When N on Si's site near the interface of pseudomorphic Si0.75Ge0.25 on Si(001) (7.2 Å into the Si from interface 1, at a site bonded to 4 Si) is calculated with r2SCAN meta-GGA (remark: one site in one model; the same calculation in HSE06 missed its lab check), the Et − Ev (0/-1), Si0.75Ge0.25 is 0.41 eV. When the H interstitial at the SiO2/Si0.75Ge0.25(001) interface (Si0.75Ge0.25 strained to Si) (0.6 Å deep in the amorphous SiO2 measured from interface #1, number of Si bonds 1 for charge +1 e and 1 for charge -1 e) is calculated with r2SCAN meta-GGA (remark: one site in one model; one charge is only metastable; includes a wider rearrangement of the stack; its rebonding leaves an atom further out short of a bond; the same calculation in HSE06 missed its lab check), the Et − Ev (0/-1), Si0.75Ge0.25 is 0.78 eV. When interstitial hydrogen near the interface of a HfO2/SiO2 stack on Si0.75Ge0.25(001) strained to the Si lattice (1.3 Å deep in a-SiO2 from interface 1 (top (001) surface of Si0.75Ge0.25), bonded to 1 Si at q = +1, to 1 Si at q = -1) is calculated with HSE06 hybrid DFT (remark: one site in one model; one charge is only metastable; its rebonding leaves an atom further out short of a bond; this method missed its lab check), the Et − Ev (0/-1), Si0.75Ge0.25 is -0.17 eV, the (0/-1) charge transition level below the CBM of Si0.75Ge0.25 is 1.09 eV, the 0/-1 CTL referenced to the VBM of amorphous SiO2 is 3.95 eV, the depth of the (0/-1) defect level below the conduction band edge of amorphous SiO2 is 3.52 eV, the 0/-1 CTL referenced to the VBM of amorphous HfO2 is 3.28 eV and the depth of the (0/-1) defect level below the conduction band edge of amorphous HfO2 is 2.27 eV.